Calculated properties

Pd3In2Sb2 in P2_1/c, No. 14 / r²SCAN / Pd 4d orbital occupancy per atom 9.3 / mean energy of the filled palladium 4d states measured from the Fermi level -3.44 eV / In 5s orbital occupancy per atom 1.3 / mean energy of the filled indium 5s states measured from the Fermi level -5.23 eV / In 5p orbital occupancy per atom 1.8 / mean energy of the filled indium 5p states measured from the Fermi level -3.07 eV